Q: What does PET-MAD-S 1.6 (machine-learned potential) give for ordered Ga0.75Al0.25N in P3m1, No. 156 ((0001) biaxial strain, ε_∥ = +2.4%, ε_⊥ = 0)?
A: The energy relative to the unstrained cell is 18.47 meV/atom and the mean in-plane stress, positive in tension is 10.55 GPa.

Q: What does PBEsol give for ordered Ge0.3Si0.7 in Imm2, No. 44 (+1% strain along [010], no Poisson relaxation)?
A: The energy relative to the unstrained cell is 1.102 meV/atom and the uniaxial stress, positive in tension is 1.685 GPa.

Q: What does LDA give for α-Bi2Se3 (uniaxial [11-20] strain of +1.2%)?
A: The energy relative to the unstrained cell is 0.816 meV/atom and the uniaxial stress, positive in tension is 0.803 GPa.

Task: estimate the PBEsol result for Si2CSn in Fmm2, No. 42 (+1.2% equibiaxial strain in (001)).
Answer: energy relative to the unstrained cell 3.051 meV/atom and mean in-plane stress, positive in tension 2.291 GPa

Task: estimate the r2SCAN+D3(BJ)-ATM result for KN3 in R-3m, No. 166 (+4.5% shear deformation between [1-100] and [11-20]).
Answer: energy relative to the unstrained cell 0.585 meV/atom and shear stress 0.209 GPa

Task: estimate the mBEEF result for SrCa4CdSe6 in C2/m (-2.4% biaxial strain in the (010) plane).
Answer: energy relative to the unstrained cell 10.70 meV/atom and mean in-plane stress, positive in tension -2.714 GPa

Q: What does r2SCAN+D3(BJ)-ATM give for stannite Cu2ZnSnS4 (uniaxial [100] strain of +2.25%)?
A: The energy relative to the unstrained cell is 1.630 meV/atom and the uniaxial stress, positive in tension is 1.216 GPa.

Task: estimate the PET-OMAD-S (machine-learned potential) result for SnHfO3 in R3m, No. 160 (-4.5% equibiaxial strain in (0001)).
Answer: energy relative to the unstrained cell 53.01 meV/atom and mean in-plane stress, positive in tension -13.48 GPa

Q: What does AM05 give for B8 MgTe (+3% equibiaxial strain in (11-20))?
A: The energy relative to the unstrained cell is 12.42 meV/atom and the mean in-plane stress, positive in tension is 2.498 GPa.

Q: What does PBEsol give for AgAlO2 in Pna21 (-3.6% biaxial strain in the (001) plane, other dimensions held)?
A: The energy relative to the unstrained cell is 26.83 meV/atom and the mean in-plane stress, positive in tension is -10.28 GPa.

Task: estimate the PBEsol result for MgZnO2 in R3m (+2.4% biaxial strain in the (10-10) plane).
Answer: energy relative to the unstrained cell 7.156 meV/atom and mean in-plane stress, positive in tension 4.344 GPa

Q: What does PET-MAD-S 1.6 (machine-learned potential) give for TiGeO4 in Cmmm, No. 65 (uniaxial [001] strain of -1.5%)?
A: The energy relative to the unstrained cell is 3.045 meV/atom and the uniaxial stress, positive in tension is -6.591 GPa.